Simulation summary

Crystal  Case  Theory  Remark  Atoms-in-molecules (AIM) charge on the S undergoing attack [e]  Bader charge of the leaving sulfur [e]  AIM charge on the nitrogen atom from the reactant molecule [e]  Bader effective charge of the H atom that undergoes transfer [e]
vitreous GeS₂  reaction S-S + NH3 → S-NH2 + H-S of one molecule with one S-S bond, at one 2.02 Å bond picked as typical, with the attacked S bonded to 1 S and 1 Ge, and the leaving S to 1 S and 1 Ge at an angle of 105° to the bond, at the transition state  r2SCAN+rVV10  a learned potential made the glass; the highest of 2 saddles  0.30  -0.21  -1.13  0.31